Relaxed structures from a DFT study of AlP (F-43m); in tension along [100]

They can include metastable forms, forms that only their symmetry keeps from distorting, and reference structures, such as a clean host or a free molecule. Many lattices were held, and may come from another functional.

The crystal (AlP), relaxed in r2SCAN with its tensile strain held at 1% and its other strains free:
{"group": "I-4m2", "cell": {"a": 3.858, "c": 5.529}, "sites": [["Al", "2a", 0, 0, 0], ["P", "2d", 0, 0.5, 0.75]]}

The crystal (AlP), relaxed in r2SCAN with its tensile strain held at 2.5% and its other strains free:
{"group": "I-4m2", "cell": {"a": 3.84, "c": 5.611}, "sites": [["Al", "2a", 0, 0, 0], ["P", "2d", 0, 0.5, 0.75]]}

The crystal (AlP), relaxed in r2SCAN with its tensile strain held at 5% and its other strains free:
{"group": "I-4m2", "cell": {"a": 3.812, "c": 5.748}, "sites": [["Al", "2a", 0, 0, 0], ["P", "2d", 0, 0.5, 0.75]]}

The crystal (AlP), relaxed in r2SCAN with its tensile strain held at 7.5% and its other strains free:
{"group": "I-4m2", "cell": {"a": 3.786, "c": 5.885}, "sites": [["Al", "2a", 0, 0, 0], ["P", "2d", 0, 0.5, 0.75]]}

The crystal (AlP), relaxed in r2SCAN with its tensile strain held at 10% and its other strains free:
{"group": "I-4m2", "cell": {"a": 3.763, "c": 6.021}, "sites": [["Al", "2a", 0, 0, 0], ["P", "2d", 0, 0.5, 0.75]]}

The crystal (AlP), relaxed in r2SCAN with its tensile strain held at 12.5% and its other strains free:
{"group": "I-4m2", "cell": {"a": 3.743, "c": 6.158}, "sites": [["Al", "2a", 0, 0, 0], ["P", "2d", 0, 0.5, 0.75]]}

The crystal (AlP), relaxed in r2SCAN with its tensile strain held at 15% and its other strains free:
{"group": "I-4m2", "cell": {"a": 3.726, "c": 6.295}, "sites": [["Al", "2a", 0, 0, 0], ["P", "2d", 0, 0.5, 0.75]]}

The crystal (AlP), relaxed in r2SCAN with its tensile strain held at 17.5% and its other strains free:
{"group": "I-4m2", "cell": {"a": 3.711, "c": 6.432}, "sites": [["Al", "2a", 0, 0, 0], ["P", "2d", 0, 0.5, 0.75]]}

The crystal (AlP), relaxed in r2SCAN with its tensile strain held at 20% and its other strains free:
{"group": "I-4m2", "cell": {"a": 3.7, "c": 6.569}, "sites": [["Al", "2a", 0, 0, 0], ["P", "2d", 0, 0.5, 0.75]]}

The crystal (AlP), relaxed in r2SCAN with its tensile strain held at 22.5% and its other strains free:
{"group": "I-4m2", "cell": {"a": 3.691, "c": 6.706}, "sites": [["Al", "2a", 0, 0, 0], ["P", "2d", 0, 0.5, 0.75]]}

The crystal (AlP), relaxed in r2SCAN with its tensile strain held at 25% and its other strains free:
{"group": "I-4m2", "cell": {"a": 3.684, "c": 6.843}, "sites": [["Al", "2a", 0, 0, 0], ["P", "2d", 0, 0.5, 0.75]]}

The crystal (AlP), relaxed in r2SCAN with its tensile strain held at 27.5% and its other strains free:
{"group": "I-4m2", "cell": {"a": 3.68, "c": 6.979}, "sites": [["Al", "2a", 0, 0, 0], ["P", "2d", 0, 0.5, 0.75]]}

The crystal (AlP), relaxed in r2SCAN with its tensile strain held at 30% and its other strains free:
{"group": "I-4m2", "cell": {"a": 3.676, "c": 7.116}, "sites": [["Al", "2a", 0, 0, 0], ["P", "2d", 0, 0.5, 0.75]]}

The crystal (AlP), relaxed in r2SCAN with its tensile strain held at 32.5% and its other strains free:
{"group": "I-4m2", "cell": {"a": 3.674, "c": 7.253}, "sites": [["Al", "2a", 0, 0, 0], ["P", "2d", 0, 0.5, 0.75]]}

The crystal (AlP), relaxed in r2SCAN with its tensile strain held at 35% and its other strains free:
{"group": "I-4m2", "cell": {"a": 3.667, "c": 7.39}, "sites": [["Al", "2a", 0, 0, 0], ["P", "2d", 0, 0.5, 0.75]]}

The crystal (AlP), relaxed in r2SCAN with its tensile strain held at 40% and its other strains free:
{"group": "I-4m2", "cell": {"a": 3.601, "c": 7.664}, "sites": [["Al", "2a", 0, 0, 0], ["P", "2d", 0, 0.5, 0.75]]}

The crystal (AlP), relaxed in r2SCAN with its tensile strain held at 37.5% and its other strains free:
{"group": "I-4m2", "cell": {"a": 3.639, "c": 7.527}, "sites": [["Al", "2a", 0, 0, 0], ["P", "2d", 0, 0.5, 0.75]]}

The crystal (AlP), relaxed in PBEsol with its tensile strain held at 1% and its other strains free:
{"group": "I-4m2", "cell": {"a": 3.857, "c": 5.527}, "sites": [["Al", "2a", 0, 0, 0], ["P", "2d", 0, 0.5, 0.75]]}

The crystal (AlP), relaxed in PBEsol with its tensile strain held at 2.5% and its other strains free:
{"group": "I-4m2", "cell": {"a": 3.838, "c": 5.609}, "sites": [["Al", "2a", 0, 0, 0], ["P", "2d", 0, 0.5, 0.75]]}

The crystal (AlP), relaxed in PBEsol with its tensile strain held at 5% and its other strains free:
{"group": "I-4m2", "cell": {"a": 3.808, "c": 5.746}, "sites": [["Al", "2a", 0, 0, 0], ["P", "2d", 0, 0.5, 0.75]]}

The crystal (AlP), relaxed in PBEsol with its tensile strain held at 7.5% and its other strains free:
{"group": "I-4m2", "cell": {"a": 3.781, "c": 5.883}, "sites": [["Al", "2a", 0, 0, 0], ["P", "2d", 0, 0.5, 0.75]]}

The crystal (AlP), relaxed in PBEsol with its tensile strain held at 10% and its other strains free:
{"group": "I-4m2", "cell": {"a": 3.756, "c": 6.02}, "sites": [["Al", "2a", 0, 0, 0], ["P", "2d", 0, 0.5, 0.75]]}

The crystal (AlP), relaxed in PBEsol with its tensile strain held at 12.5% and its other strains free:
{"group": "I-4m2", "cell": {"a": 3.735, "c": 6.157}, "sites": [["Al", "2a", 0, 0, 0], ["P", "2d", 0, 0.5, 0.75]]}

The crystal (AlP), relaxed in PBEsol with its tensile strain held at 15% and its other strains free:
{"group": "I-4m2", "cell": {"a": 3.716, "c": 6.293}, "sites": [["Al", "2a", 0, 0, 0], ["P", "2d", 0, 0.5, 0.75]]}

The crystal (AlP), relaxed in PBEsol with its tensile strain held at 17.5% and its other strains free:
{"group": "I-4m2", "cell": {"a": 3.699, "c": 6.43}, "sites": [["Al", "2a", 0, 0, 0], ["P", "2d", 0, 0.5, 0.75]]}

The crystal (AlP), relaxed in PBEsol with its tensile strain held at 20% and its other strains free:
{"group": "I-4m2", "cell": {"a": 3.686, "c": 6.567}, "sites": [["Al", "2a", 0, 0, 0], ["P", "2d", 0, 0.5, 0.75]]}

The crystal (AlP), relaxed in PBEsol with its tensile strain held at 22.5% and its other strains free:
{"group": "I-4m2", "cell": {"a": 3.675, "c": 6.704}, "sites": [["Al", "2a", 0, 0, 0], ["P", "2d", 0, 0.5, 0.75]]}

The crystal (AlP), relaxed in PBEsol with its tensile strain held at 25% and its other strains free:
{"group": "I-4m2", "cell": {"a": 3.666, "c": 6.841}, "sites": [["Al", "2a", 0, 0, 0], ["P", "2d", 0, 0.5, 0.75]]}

The crystal (AlP), relaxed in PBEsol with its tensile strain held at 27.5% and its other strains free:
{"group": "I-4m2", "cell": {"a": 3.658, "c": 6.977}, "sites": [["Al", "2a", 0, 0, 0], ["P", "2d", 0, 0.5, 0.75]]}

The crystal (AlP), relaxed in PBEsol with its tensile strain held at 30% and its other strains free:
{"group": "I-4m2", "cell": {"a": 3.647, "c": 7.114}, "sites": [["Al", "2a", 0, 0, 0], ["P", "2d", 0, 0.5, 0.75]]}

The crystal (AlP), relaxed in PBEsol with its tensile strain held at 35% and its other strains free:
{"group": "I-4m2", "cell": {"a": 3.584, "c": 7.388}, "sites": [["Al", "2a", 0, 0, 0], ["P", "2d", 0, 0.5, 0.75]]}

The crystal (AlP), relaxed in PBEsol with its tensile strain held at 37.5% and its other strains free:
{"group": "I-4m2", "cell": {"a": 3.489, "c": 7.525}, "sites": [["Al", "2a", 0, 0, 0], ["P", "2d", 0, 0.5, 0.75]]}

The crystal (AlP), relaxed in PBEsol with its tensile strain held at 32.5% and its other strains free:
{"group": "I-4m2", "cell": {"a": 3.618, "c": 7.251}, "sites": [["Al", "2a", 0, 0, 0], ["P", "2d", 0, 0.5, 0.75]]}

The crystal (AlP), relaxed in RPBE with its tensile strain held at 1% and its other strains free:
{"group": "I-4m2", "cell": {"a": 3.906, "c": 5.596}, "sites": [["Al", "2a", 0, 0, 0], ["P", "2d", 0, 0.5, 0.75]]}

The crystal (AlP), relaxed in RPBE with its tensile strain held at 2.5% and its other strains free:
{"group": "I-4m2", "cell": {"a": 3.888, "c": 5.679}, "sites": [["Al", "2a", 0, 0, 0], ["P", "2d", 0, 0.5, 0.75]]}

The crystal (AlP), relaxed in RPBE with its tensile strain held at 5% and its other strains free:
{"group": "I-4m2", "cell": {"a": 3.86, "c": 5.817}, "sites": [["Al", "2a", 0, 0, 0], ["P", "2d", 0, 0.5, 0.75]]}

The crystal (AlP), relaxed in RPBE with its tensile strain held at 7.5% and its other strains free:
{"group": "I-4m2", "cell": {"a": 3.835, "c": 5.956}, "sites": [["Al", "2a", 0, 0, 0], ["P", "2d", 0, 0.5, 0.75]]}

The crystal (AlP), relaxed in RPBE with its tensile strain held at 10% and its other strains free:
{"group": "I-4m2", "cell": {"a": 3.813, "c": 6.094}, "sites": [["Al", "2a", 0, 0, 0], ["P", "2d", 0, 0.5, 0.75]]}

The crystal (AlP), relaxed in RPBE with its tensile strain held at 12.5% and its other strains free:
{"group": "I-4m2", "cell": {"a": 3.793, "c": 6.233}, "sites": [["Al", "2a", 0, 0, 0], ["P", "2d", 0, 0.5, 0.75]]}

The crystal (AlP), relaxed in RPBE with its tensile strain held at 15% and its other strains free:
{"group": "I-4m2", "cell": {"a": 3.776, "c": 6.371}, "sites": [["Al", "2a", 0, 0, 0], ["P", "2d", 0, 0.5, 0.75]]}

The crystal (AlP), relaxed in RPBE with its tensile strain held at 17.5% and its other strains free:
{"group": "I-4m2", "cell": {"a": 3.763, "c": 6.51}, "sites": [["Al", "2a", 0, 0, 0], ["P", "2d", 0, 0.5, 0.75]]}

The crystal (AlP), relaxed in RPBE with its tensile strain held at 20% and its other strains free:
{"group": "I-4m2", "cell": {"a": 3.752, "c": 6.648}, "sites": [["Al", "2a", 0, 0, 0], ["P", "2d", 0, 0.5, 0.75]]}

The crystal (AlP), relaxed in RPBE with its tensile strain held at 22.5% and its other strains free:
{"group": "I-4m2", "cell": {"a": 3.743, "c": 6.787}, "sites": [["Al", "2a", 0, 0, 0], ["P", "2d", 0, 0.5, 0.75]]}

The crystal (AlP), relaxed in RPBE with its tensile strain held at 25% and its other strains free:
{"group": "I-4m2", "cell": {"a": 3.737, "c": 6.925}, "sites": [["Al", "2a", 0, 0, 0], ["P", "2d", 0, 0.5, 0.75]]}

The crystal (AlP), relaxed in RPBE with its tensile strain held at 27.5% and its other strains free:
{"group": "I-4m2", "cell": {"a": 3.734, "c": 7.064}, "sites": [["Al", "2a", 0, 0, 0], ["P", "2d", 0, 0.5, 0.75]]}

The crystal (AlP), relaxed in RPBE with its tensile strain held at 30% and its other strains free:
{"group": "I-4m2", "cell": {"a": 3.731, "c": 7.202}, "sites": [["Al", "2a", 0, 0, 0], ["P", "2d", 0, 0.5, 0.75]]}

The crystal (AlP), relaxed in RPBE with its tensile strain held at 32.5% and its other strains free:
{"group": "I-4m2", "cell": {"a": 3.724, "c": 7.341}, "sites": [["Al", "2a", 0, 0, 0], ["P", "2d", 0, 0.5, 0.75]]}

The crystal (AlP), relaxed in RPBE with its tensile strain held at 37.5% and its other strains free:
{"group": "I-4m2", "cell": {"a": 3.679, "c": 7.618}, "sites": [["Al", "2a", 0, 0, 0], ["P", "2d", 0, 0.5, 0.75]]}

The crystal (AlP), relaxed in RPBE with its tensile strain held at 40% and its other strains free:
{"group": "I-4m2", "cell": {"a": 3.596, "c": 7.756}, "sites": [["Al", "2a", 0, 0, 0], ["P", "2d", 0, 0.5, 0.75]]}

The crystal (AlP), relaxed in RPBE with its tensile strain held at 35% and its other strains free:
{"group": "I-4m2", "cell": {"a": 3.701, "c": 7.479}, "sites": [["Al", "2a", 0, 0, 0], ["P", "2d", 0, 0.5, 0.75]]}
